Compound & Symmetry & System & Method & Remark & Result \\
\hline
PbHgSe2 & - & sheet, +1.5% biaxial strain in its plane & DFT (PBEsol) & doubtful & ionisation energy 6.0 eV \\
SnPb₅Se₆ & #10 & -0.8% biaxial strain parallel to (010) & r2SCAN meta-GGA & - & longest Sn–neighbour distance in the first coordination sphere 3.036 angstrom \\
Al₄TeSe₂S & - & two-dimensional crystal, strained +3% along both in-plane axes & CHGNet 0.3.0+D3(BJ) (machine-learned potential) & without LO-TO splitting & highest-frequency Γ mode without LO–TO splitting 385 cm^-1 \\
InSc₂YN₄ & #139 & - & PET-MAD-S 1.6 (machine-learned potential) & - & bulk elastic modulus 182 GPa \\